WPt12Al3 [P4/mmm] | r2SCAN | computed Eg^SOC 0.00 eV
Mg5Ir6Sn [Cmmm] | r2SCAN | cell volume per atom 15.0 Å3/atom
Pd6Ag2Sn [C2/m] | r2SCAN | plasma frequency 4.85 eV | rms Fermi velocity ⟨v_F²⟩^(1/2) 6.33 ×10⁵ m/s | product of electrical resistivity ρ and carrier mean free path λ 14.2 ×10⁻¹⁶ Ω m² | minimum plasma frequency 4.41 eV | largest intraband plasma frequency 5.16 eV | figure of merit ρλ along the optimal transport axis 12.8 ×10⁻¹⁶ Ω m²
Y2ScZn2 [P4/mbm] | r2SCAN | ρλ along the worst axis 55.2 ×10⁻¹⁶ Ω m²
SrZr(BO3)2 [R-3] | r2SCAN with spin–orbit coupling | r²SCAN bandgap including SOC 5.27 eV
HfCu2Ga2 [P4/nmm] | r2SCAN | Hf 5d projected DOS at the Fermi level (states/eV per Hf atom) 0.89 | Cu 3d projected DOS at the Fermi level (states/eV per Cu atom) 0.11 | Ga 4s projected DOS at the Fermi level (states/eV per Ga atom) 0.022 | Ga 4p projected DOS at the Fermi level (states/eV per Ga atom) 0.26
Ta4VGe3 [I4/mcm] | r2SCAN | cell volume per atom 15.8 Å3/atom
Na2MnCr2O6 [C2/m] | r2SCAN+U | effective density of states in the valence band at room temperature 5.3e+20 cm^-3 | energy offset ΔE to the next same-spin valence band 0.01 eV | energy offset to the valence-band maximum of the other spin channel 0.05 eV
Fr2RbEuCl6 [R-3m] | r2SCAN+rVV10 shifted to the HSE06 gap | direct absorption onset at α = 1 μm⁻¹ 2.80 eV | computed absorption edge offset above Eg 0.05 eV | direct absorption onset at α = 10 μm⁻¹ 4.47 eV | optical absorption coefficient for vertical transitions at a wavelength of 589 nm 0.00 per μm | ideal PCE at 0.5 μm absorber thickness (direct transitions only) 5.0 %
Ru3PtAl4 [R-3m] | r2SCAN | number of electrons in occupied 4d states per Ru atom 7.7 | occupied Ru 4d band center relative to the Fermi level -2.14 eV | number of electrons in occupied 5d states per Pt atom 9.0 | occupied Pt 5d band center relative to the Fermi level -4.24 eV | number of electrons in occupied 3p states per Al atom 2.0 | occupied Al 3p band center relative to the Fermi level -4.06 eV
Zr5Ni [P4/mmm] | r2SCAN | bulk modulus B 103 GPa
Sc11Rh4Al9 [Cmmm] | r2SCAN | CIELAB lightness L* 78 | a* 1 | CIE b* 0.00 | metric chroma C*ab 1
Sc6IrAu5 [Cmmm] | r2SCAN | number of electrons in occupied 3d states per Sc atom 1.9 | occupied Sc 3d band center relative to the Fermi level -2.56 eV | number of electrons in occupied 5d states per Ir atom 8.1 | occupied Ir 5d band center relative to the Fermi level -2.77 eV | number of electrons in occupied 5d states per Au atom 9.6 | occupied Au 5d band center relative to the Fermi level -5.25 eV
GaPSe4 [P222] | r2SCAN+rVV10 | effective mass of electrons along the crystallographic b axis 1.1 m_e | me* along a 1.2 m_e | me*[001] 2.7 m_e
ScFe2Ga [Pmma] | r2SCAN | CIELAB lightness L* 78 | a* -1 | CIE b* 2 | metric chroma C*ab 2
RbBaAsS4 [P21/m] | r2SCAN+rVV10 | number of electrons in occupied 4p states per Rb atom 6.0 | barycentre of the filled part of the Rb 4p band referenced to the valence band edge Ev -9.97 eV | number of electrons in occupied 5p states per Ba atom 6.0 | barycentre of the filled part of the Ba 5p band referenced to the valence band edge Ev -11.76 eV | number of electrons in occupied 4s states per As atom 1.4 | barycentre of the filled part of the As 4s band referenced to the valence band edge Ev -12.82 eV
C12H20Cl2N2O2Pd [P21] | r2SCAN+rVV10 | NN H–C separation 1.09 angstrom | NN N–C separation 1.29 angstrom | NN C–O separation 1.31 angstrom | NN N–Pd separation 2.01 angstrom | NN Pd–Cl separation 2.29 angstrom
NaMn2O4 [Pnma] | r2SCAN+U | Pugh's ratio B/G 1.61 | longitudinal speed of sound 6.87 km/s | speed of sound (transverse waves) 4.01 km/s | average sound velocity 4.44 km/s | Debye temperature 611 K | κph,min 1.8 W m-1 K-1
Mg2Pd2Si3 [C2/m] | r2SCAN | Si–Si nearest-neighbor distance 2.41 angstrom | NN Pd–Si separation 2.45 angstrom | NN Mg–Pd separation 2.73 angstrom
MgRuIn2 [Cmcm] | r2SCAN | number of electrons in occupied 4d states per Ru atom 7.7 | occupied Ru 4d band center relative to the Fermi level -1.56 eV | number of electrons in occupied 5s states per In atom 1.2 | occupied In 5s band center relative to the Fermi level -5.51 eV | number of electrons in occupied 5p states per In atom 2.2 | occupied In 5p band center relative to the Fermi level -3.05 eV
Rb2CaEuSb2 [P-4m2] | r2SCAN+rVV10 | NN Ca–Sb separation 3.20 angstrom | NN Eu–Sb separation 3.20 angstrom | NN Rb–Sb separation 3.68 angstrom
LuAuSi [P-6m2] | r2SCAN (remark: metallic, and in good metals electrons carry most of the heat) | Pugh's ratio B/G 1.65 | longitudinal speed of sound 4.25 km/s | speed of sound (transverse waves) 2.46 km/s | average sound velocity 2.73 km/s | Debye temperature 305 K | κph,min 0.72 W m-1 K-1
RbYMnTe3 [Cmcm] | r2SCAN+rVV10 | effective hole mass parallel to a 0.54 m_e | hole eff. mass (b direction) 1.4 m_e | c-axis hole mass mh,c 3.0 m_e
NaZn(OH)3 [P42bc] | r2SCAN | NN O–H separation 0.97 angstrom | NN Zn–O separation 1.94 angstrom | NN Na–O separation 2.34 angstrom